Calculated properties

| crystal | space group | case | functional | remark | result |
|---|---|---|---|---|---|
| O-vacancy defect near the HfO₂(100) (orthorhombic)/Al₂O₃ (amorphous) interface | - | 5.8 Å into orthorhombic HfO₂ from interface 2, site bonded to 3 Hf | HSE06 hybrid DFT | one site in one model; a metastable level; this method missed its lab check | position of the 0/-1 level above the valence-band top of orthorhombic HfO₂ 5.44 eV; trap depth ε(0/-1) below the o-HfO₂ CBM 0.59 eV; (0/-1) charge transition level above the VBM of amorphous Al₂O₃ 4.88 eV; separation between the amorphous Al₂O₃ conduction-band edge and the 0/-1 trap level, EC − Et 0.56 eV; position of the -1/-2 level above the valence-band top of orthorhombic HfO₂ 5.35 eV; trap depth ε(-1/-2) below the o-HfO₂ CBM 0.69 eV |
| gaseous Ge(allyl)2 | - | name: bis(allyl)germanium | G0W0@ωB97X-D3(BJ)//ωB97X-D3(BJ) | - | ionisation energy of occupied level 1, counted from the highest, degenerate levels grouped 8.0 eV; ionisation energy of occupied level 2, counted from the highest, degenerate levels grouped 9.1 eV; ionisation energy of occupied level 3, counted from the highest, degenerate levels grouped 9.7 eV; ionisation energy of occupied level 4, counted from the highest, degenerate levels grouped 11.2 eV; ionisation energy of occupied level 5, counted from the highest, degenerate levels grouped 12.4 eV; ionisation energy of occupied level 6, counted from the highest, degenerate levels grouped 13.3 eV |
| ordered Hf₀.₅Zr₀.₅O₂ | Pc | substitutional Mg on the Hf site paired with a missing O atom, alloy with ordered site occupancies, energetically preferred defect structure taken separately for each charge | DD-r²SCAN | the supercell may bias an open shell's anisotropy; a doubtful electronic state; not checked against measurements | minimum principal component of the elastic dipole tensor, charge state -1, Fermi level at the valence band maximum (positive for expansion) -3.8 eV; intermediate principal value of the elastic dipole tensor (positive = expansive) for charge state -1, Fermi level at the VBM 2.2 eV; P1 in the -1 charge state for EF = Ev (elastic dipole principal values ordered P1 ≥ P2 ≥ P3, positive for dilatation of the crystal) 4.4 eV |
| the reaction Rh(CH2CHCHCH2)(Cp)* → Rh(CH2CHCHCH)(Cp)* + H* on Rh(100) | - | - | optB88-vdW//rev-vdW-DF2 | the same calculation in rev-vdW-DF2 missed its lab check; an adsorbate's ring lies on the surface, and has nearly left its metal; it probably has a faster way to split | barrier height from the adsorbed reactant to the transition state 0.72 eV |
| unsupported (101) nanosheet comprising 6 cationic layers of t-Hf₀.₅Zr₀.₅O₂ (P42/nmc) | - | indexed on a 3.6 × 3.6 × 5.2 Å cell, Hf and Zr in alternate planes, 1×2 cell, bare, doped with 1 Si for Hf per 90 Å² cell, dopants in the outermost cation layer at the face with the lower vacuum level before doping | PBEsol on r²SCAN+rVV10 geometries | not checked against measurements | energy to dissolve Si, consuming low cristobalite and producing monoclinic HfO₂ 0.510 eV per Si; ΔE_vac(doped) − ΔE_vac(undoped), both taken as the originally higher-E_vac face minus the originally lower one -0.29 eV |
| chlorinated monoclinic HfO2(-111), with 2.3 terminal Cl and 6.9 bridging Cl per nm² | - | one impact of a neutral 50 eV Ar atom, incident along the normal, aimed at a point 0.1 Å from the middle of the widest gap between the top atoms, on a line that passes 0.14 Å from O 0.6 Å below the top and 1.89 Å from Hf 0.1 Å below the top, slab at 0 K | r²SCAN molecular dynamics | the slab is thin for this impact; one trajectory, not a mean | largest depth attained by Ar along the inward normal from the uppermost host atom (negative above it) 3.61 Å |
| the product complex of the gas-phase ligand exchange Ir(hfac)(CO)2 + Al(CH3)3 → Ir(CH3)(CO)2 + Al(hfac)(CH3)2 | - | singlet; hfac: hexafluoroacetylacetonate | PW6B95-D3(BJ)//ωB97X-D3(BJ) | not checked against measurements | H_rel (298 K, separated reactants as zero) -186.4 kJ mol⁻¹ |
| clean α-Al₂O₃(0001) slab | - | surface Al atom (bonded to 3 O and H; 0.4 Å above the adsorbate-free surface's top heavy atom) beside intact adsorbed SiH3Cl, coverage 0.73 × 10¹⁴ cm⁻² | PBEsol ΔSCF on r²SCAN+rVV10 geometries | its lab check passed, but had no case like this; partly dissociated, with a bond stretched by over 18%; its calibration, in a metal, may not carry over; at best metastable, as a reacted form is lower; a bond of the surface opens | Al 2p3/2 binding energy (referenced to the vacuum level of the adsorbate-free surface, calibrated to one measured line) 78.91 eV |
| intermediate (local minimum) of Zr-O bond breaking in ZrF₃-OZr(OH)₃ (ZrO₂ cluster model) by HF and H₃O⁺ in water | - | 3 further explicit waters, etchant at 1 mol/L, its parts already together, a path on which the metal first binds the new group; at this point: with the bond whole and a new group other than water on the metal | B3LYP-D4/C-PCM | - | distance between the central Zr and the leaving O 2.187 Å |
| TiTaN₂ | I4₁/amd | interstitial Fe, atomically ordered alloy | PBEsol on r²SCAN geometries | not checked against measurements | heat of solution of Fe from bulk iron 5.70 eV |
| H₃PO₄-facilitated water attack on cluster-modeled SiGe (SiH₂(GeH₃)-OH) with Si-O bond rupture in an aqueous medium | - | 1 M etchant, 3 more waters treated explicitly, associative channel | LC-ωPBE-D3(BJ)/SMD//B3LYP-D4 | this method missed its lab check | overall free-energy barrier ΔG‡ (25 °C, largest climb from the reactants or any earlier minimum) 56.1 kJ mol⁻¹; common logarithm of the transition-state theory (TST) rate per bond per second in 1 molar etchant at 25 °C 3.0 |
| Si(111), with one H on each top Si atom | - | ordered monolayer of the alkene C13H27N (Si-H* + R-CH=CH2 → Si-CH2CH2R*, R = 11-aminoundecyl) | BEEF-vdW on rev-vdW-DF2 geometries | not checked against measurements; a small difference, which magnifies errors | ΔE_rxn per additional molecule for a coverage change from 3.13 to 3.91 nm⁻² (exothermic if negative) -1.4 eV; ΔE_rxn per additional molecule for a coverage change from 3.91 to 5.21 nm⁻² (exothermic if negative) 2.4 eV |
| Ge-I | - | S substitutional paired with a Si substitutional, at the measured lattice, charge +1, spin 1/2, about Cs symmetry, nucleus: Ge with 3 Ge at 2.42 Å, with the most spin | DD-PBE0 on HSE06 geometries | the isotropic part lacks core polarization | isotropic ⁷³Ge hyperfine constant -124 MHz; ⁷³Ge anisotropic hf coupling A_aniso (A∥ = A_iso + 2A_aniso) -20.3 MHz |
| rocksalt MgO | - | substitutional B on the Mg site paired with substitutional Na on the Mg site, charge -1, Cs symmetry, local vibrational mode: the 3rd highest of 3 | RPBE at r²SCAN's lattice | its lab check passed, but had no case like this; may lie within the host's longitudinal optical band | harmonic frequency 701 cm⁻¹ |
| non-crystalline In-Zn oxide of metal composition In:Zn = 1:2 | - | Zn atom (bonded to 3 O; to 4 O without the defect; 2.21 Å from the defect) at an O vacancy holding two H (charge +2; as one H on metal and a hydroxyl; the missing O was bonded to 1 In and 3 Zn; nearest metals Zn at 1.9 Å, Zn at 2.0 Å, In at 2.2 Å, Zn at 2.2 Å and Zn at 2.8 Å) | LAK on r²SCAN geometries | such values missed their lab check; a learned potential made the glass | electric quadrupole interaction constant C_Q(⁶⁷Zn) 56.9 MHz |
| monoclinic P21/c Hf₀.₅Zr₀.₅O₂ with uncompensated V_O on 3.12% of the O sites | - | in-plane lattice fixed to the polar phase's (111) plane at 0% biaxial strain, most stable orientation of this phase, one Hf₁₆Zr₁₆O₆₂ special quasirandom structure | DFT (PBEsol) | not checked against measurements; the monoclinic phase is strongly distorted | ΔE vs. polar Pca21 film 45.7 meV per formula unit |
| Sc-doped monoclinic HfO₂ (P21/c) with Sc on 6.25% of cation sites and charge-compensating vacancies on 1.56% of O sites | - | in-plane lattice fixed to the polar phase's (001) plane at 0% biaxial strain, most stable orientation of this phase, one Hf₃₀Sc₂O₆₃ special quasirandom structure | DFT (PBEsol) | not checked against measurements | ΔE vs. polar Pca21 film -53.3 meV per formula unit |
| Br-adsorbed Mo(211) (θ = 2.1 Br/nm², initially adsorbate-free surface) | - | reaction Br(g) → Br(surface), surface area of 0.97 nm² per cell | rev-vdW-DF2//r²SCAN+rVV10 | r2SCAN+rVV10 missed its lab check; its electronic state is in doubt; r2SCAN+rVV10's magnetism here may be an artefact | cumulative average reaction energy up to this coverage, starting from zero -4.29 eV |
| GaAs (F-43m) with 6.25% of the As atoms replaced by Sb (1.4×10²¹ cm⁻³) | - | without spin-orbit coupling, periodic arrangement of neutral dopant atoms, undoped bulk r2SCAN cell dimensions | TASK on r²SCAN geometries | not checked against measurements | dopant-induced VB edge shift (host-core reference) 0.099 eV; band-unfolding weight of the VBM state 97 %; atom-projected weight of Sb at the valence band edge EV 10 %; ΔEC on doping (host-core aligned) 0.093 eV; unfolded weight at the conduction band edge Ec 94 %; projection of the CBM state onto Sb 1.7 % |
| a Ge vacancy near the interface of SiO2 on relaxed Si0.25Ge0.75(001) | - | 4.7 Å into the Si0.25Ge0.75 from interface 2, at a site bonded to 3 Ge + 1 Si | r2SCAN meta-GGA | one site in one model; includes a wider rearrangement of the stack; not converged with the cell's size; a broken-symmetry spin state; the same calculation in HSE06 missed its lab check | effective correlation energy U (negative for negative-U behavior), charge state -1 0.39 eV; effective correlation energy U (negative for negative-U behavior), charge state -2 0.26 eV; effective correlation energy U (negative for negative-U behavior), charge state -3 0.27 eV |
| homogeneous gas-phase silylation step MoF₅ + SiHCl₃ → Mo(SiCl₃)F₄ + HF | - | - | r²SCAN-D4//ωB97X-D3(BJ) | not checked against measurements | enthalpy change of the reaction at 298 K 87.8 kJ mol⁻¹ |
| the aqueous equilibrium [Fe(C3H2O4)(H2O)4] ⇌ [Fe(C3H2O4)(OH)(H2O)3]⁻ + H⁺ | - | ligand, in any protonation state: malonate | r²SCAN-D4/SMD//B3LYP-D4 with 12 explicit outer waters | the same calculation in ωB97M-V/SMD missed its lab check; the method's mean absolute error on like measurements is 2.6 log units | pK_a at 25 °C 7.5 |
| gas-phase conversion of HfHI₃ to HfH₂I₂ via protonolysis by H₂ with release of HI | - | - | collision-limit rate theory on r²SCAN-D4//ωB97X-D3(BJ) | the same calculation in ωB97M-V missed its lab check on rates; no saddle was found, and the real rate may be far lower | upper-bound log₁₀[k∞(100 °C)/(cm³ molec⁻¹ s⁻¹)] -34.7; upper-bound log₁₀[k∞(200 °C)/(cm³ molec⁻¹ s⁻¹)] -28.8; upper-bound log₁₀[k∞(300 °C)/(cm³ molec⁻¹ s⁻¹)] -25.0; upper-bound log₁₀[k∞(400 °C)/(cm³ molec⁻¹ s⁻¹)] -22.4 |
| gas-phase ligand exchange Sb(N(CH₃)₂)3 + AlH₃ → SbH(N(CH₃)₂)2 + AlH₂(N(CH₃)₂) | - | - | transition-state theory with Eckart tunneling on ωB97M-V//ωB97X-D3(BJ) | not checked against measurements; in ωB97M-V at 300 °C it's limited by collisions, so only an upper bound; overstated, as the saddle lies below the reactants; the pair may be trapped as a complex | log10 k at 100 °C (high-pressure limit, k in cm³ molecule⁻¹ s⁻¹) -9.4; log10 k at 200 °C (high-pressure limit, k in cm³ molecule⁻¹ s⁻¹) -9.3; log10 k at 300 °C (high-pressure limit, k in cm³ molecule⁻¹ s⁻¹) -9.3; log10 k at 400 °C (high-pressure limit, k in cm³ molecule⁻¹ s⁻¹) -9.3 |
| reaction CO* → C* + O* on Si-terminated TaSi2(10-12) precovered with 5.9 O per nm² | - | in-plane cell area 1.53 nm² | optB88-vdW//rev-vdW-DF2 | not checked against measurements; the surface itself rearranges | ΔE_rxn (species adsorbed separately) -1.68 eV |
| clean (111) surface of copper | - | surface Cu atom (bonded to 9 Cu, and to I of the adsorbate; 0.1 Å above the adsorbate-free surface's top heavy atom) beside intact adsorbed HI, coverage 1.14 × 10¹⁴ cm⁻² | r²SCAN on r²SCAN+rVV10 geometries | at best metastable, as a reacted form is lower | Q_Bader of Cu (ground state) 0.03 e; Bader charge on Cu in the core-hole state, including the charge of the hole 0.53 e |
| VC | Fm3̄m | cleavage fracture on (100) planes, cleaved between atomic layers 2.07 Å apart, each surface terminated by both V and C | r²SCAN+rVV10 on r²SCAN geometries | not checked against measurements | relaxed work of separation W_sep in the 1×1 surface cell (both surfaces combined) 3.37 J m-2; unrelaxed work of separation (both surfaces combined) 4.23 J m-2; maximum traction under rigid separation (estimated at the r2SCAN peak-traction opening) 33.9 GPa |
| Hf₀.₇₅Zr₀.₂₅O₂ in the tetragonal P42/nmc structure with Al replacing 12.5% of the cations, charge-balanced by vacancies on 3.12% of the O sites | - | fully relaxed Hf₂₁Zr₇Al₄O₆₂ supercell, one special quasi-random structure | HSE06 on r²SCAN+rVV10 geometries | not checked against measurements; the tetragonal cell is distorted, and is tetragonal only on average | energy of the highest filled state with respect to the polar Pca2_1 phase's, with the anions as the alignment reference 0.09 eV; ΔEC relative to the polar Pca21 phase (aligned at the anions) 0.24 eV |
| BAs | F4̄3m | He in an interstitial site at the coherent twin boundary with (111) twin plane, rotational twin boundary, q = 0, energies referenced to the lowest-energy site in the bulk | HSE06 on r²SCAN geometries (VASP) | not checked against measurements | relative energy of the site coordinated by 3 B and 3 As atoms, 0.1 Å from the fault centre towards the anion-terminated face -0.414 eV |
| reactant complex of the gas-phase ligand exchange ScCp2Cl + Al(CH3)3 → Sc(CH3)CpCl + Al(CH3)2Cp | - | singlet state | ωB97X-D3(BJ) | - | entropy difference ΔS vs. free reactants (298 K, 1 bar) -214.9 J/(mol K); r_Cl–Al (extra reactant–reactant bond) 2.28 Å; Mayer bond index of the additional Cl–Al bond joining the two reactants 0.58; Hirshfeld charge of the first reactant fragment 0.13 e |
| Ni₂Si | Pnma | substitutional Ti on the Ni site, lowest-energy inequivalent site, rich limits bounded by the elemental phases or spontaneous vacancy formation, competing compounds not considered | PBEsol on r²SCAN geometries | not checked against measurements | heat of solution of bulk titanium at the Ni-rich limit 0.35 eV; heat of solution of bulk titanium at the Si-rich limit -0.58 eV |
| γ-InSe in space group R3m with Zn on 6.25% of its In sites, N(Zn) = 1.1×10²¹ cm⁻³ | - | bulk, neutral dopants in a periodic supercell, site with 3 Se and 1 In neighbors below the layer midplane (along z), pristine r2SCAN+rVV10 lattice constants, 3m site symmetry, SOC neglected | LAK on r²SCAN+rVV10 geometries | not checked against measurements; another form is close in energy, and other methods may prefer it | rigid-band EV − EF of the undoped host at the same hole density 0.462 eV; density of states at the Fermi energy for a rigid-band model of the pristine host with equal hole density 4.1e+21 per eV per cm³ |